Within r²SCAN-D4/SMD//B3LYP-D4, H3O⁺-mediated Si–N bond hydrolysis in Si(OH)3–NHSi(CH3)3 (SiCN cluster model) in aqueous solution (3 additional explicit water molecules, 1 M etchant, associative mechanism) (remark: this method missed its lab check; the vibrations don't confirm a saddle) is found to have a Gibbs energy of the first transition state relative to the separated reactants (Si-O forms, 25 °C) of 22.8 kJ/mol.
Within a collision-limit estimate on ωB97M(2)//PBE0-D3(BJ), the gas-phase reaction WOF4(NMe3) → WOF4 + NMe3 (remark: not checked against measurements) is found to have a log10 of an upper bound on the high-pressure rate constant in s⁻¹ (200 °C) of 5.0, a log10 of an upper bound on the high-pressure rate constant in s⁻¹ (300 °C) of 7.3 and a log10 of an upper bound on the high-pressure rate constant in s⁻¹ (400 °C) of 8.8.
Within ωB97M-V/SMD//B3LYP-D4, the fourth transition state in the aqueous cleavage of the Si-N bond of Si(CH3)(NH2)2-NHSiH3 (a cluster model of SiCN) by HF (3 further explicit waters, etchant at 1 mol/L, associative path; at this point: Si-F forms) is found to have a Si-N Wiberg bond order (bond to the leaving group) of 0.71, an intrinsic atomic orbital charge on the central Si of 1.67 e, an intrinsic atomic orbital charge on the leaving N of -1.19 e and a Si-F Wiberg bond order (forming bond) of 0.16.
Within r²SCAN molecular dynamics, one impact of a neutral 4 eV Xe atom on pristine platinum (111) surface (angle to normal: 45°, impact parameters: 1.63 Å and 1.95 Å (two top-layer Pt atoms), slab temperature: 0 K, depth origin: topmost host atom, positive downward) (remark: one trajectory, not a mean) is found to have a distance from the projectile to its nearest atom (at 159.9 fs) of 2.45 Å, a distance from the projectile to its nearest atom (at 171.9 fs) of 2.46 Å, a distance from the projectile to its nearest atom (at 243.9 fs) of 2.82 Å, a distance from the projectile to its nearest atom (at 315.9 fs) of 3.32 Å, a distance from the projectile to its nearest atom (at 387.9 fs) of 4.23 Å and a distance from the projectile to its nearest atom (at 459.9 fs) of 4.78 Å.